First-principles data

Formula & Symmetry & Case & Theory & Remark & Electron affinity χ [eV] \\
\hline
ordered PtS$_{0.5}$Se$_{1.5}$ & P2/m, monoclinic & 2D sheet, 2 layers & rev-vdW-DF2 & - & 4.67 \\
(100)-oriented ordered Hf$_{0.5}$Ti$_{0.5}$O$_{2}$ surface & P$\bar{4}$2$_{1}$m, tetragonal & 9.4 Å film & PBE & - & 4.61 \\
(001)-oriented CdSbS$_{2}$Cl surface & Pnma, orthorhombic & 19.2 Å film & PBE+D3 & - & 4.50 \\
InSb$_{3}$Se$_{3}$Te$_{3}$ & - & 2D sheet & optB88-vdW & doubtful & 4.95 \\
(11$\bar{2}$0)-oriented ordered AlP$_{0.6}$As$_{0.4}$ surface & R3m, rhombohedral & 7.9 Å film & HSE03 & - & 4.14 \\
(001)-oriented rutile-type magnesium fluoride surface & - & 6.2 Å film & WC & - & 2.02 \\
SnGeCr2Te6 & - & sheet & PBE & doubtful & 4.69 \\
ordered InSe$_{0.5}$S$_{0.5}$ & P3m1, trigonal & 2D sheet, 2 layers & PBEsol+D3(BJ) & doubtful & 4.95 \\
(010)-oriented AlBN$_{2}$ surface & Cm, monoclinic & 4.0 Å film & HSE06@PBE & - & 3.15 \\
kawazulite (Bi$_{2}$SeTe$_{2}$) & - & 2D sheet, 3 layers & RPBE+D3(BJ) & - & 4.55 \\
(11$\bar{2}$0)-oriented KTiPBr surface & R3m, rhombohedral & 7.5 Å film & LDA & doubtful: the cells may differ in a second way, such as a distortion that only some of them made, so their differences needn't come from the stated change & 2.68 \\
(11$\bar{2}$0)-oriented ordered Mg$_{0.5}$Zn$_{0.5}$O surface & P3m1, trigonal & 9.9 Å film & BLYP & - & 3.49 \\